Computed values

HSE06 ΔSCF on r²SCAN+rVV10 geometries gives a surface Hf atom (bonded to 7 O; 1.6 Å below the adsorbate-free surface's top heavy atom) beside intact adsorbed SiH2(NMe2)2 on hydroxylated monoclinic HfO2(-111), with 2.3 terminal OH and 2.3 bridging OH per nm² (coverage 0.76 per nm²) (remark: its lab check passed, but had no case like this; a bond of the surface opens; less sure for a transition metal in a compound) a Hf 4f7/2 binding energy shift relative to the substrate peak of -0.08 eV.